Simulation summary

formula; symmetry; theory; resistivity times mean free path, ρλ (in the basal plane) [10⁻¹⁶ Ω m²]; resistivity times mean free path, ρλ (along c) [10⁻¹⁶ Ω m²]; Poisson's ratio (Hill average); longitudinal speed of sound in a polycrystal [km/s]; transverse speed of sound in a polycrystal [km/s]; elastic Debye temperature [K]
TiNbSi2As2; P4mm; PBEsol; 15.49; 51.14; 0.207; 6.968; 4.234; 557.7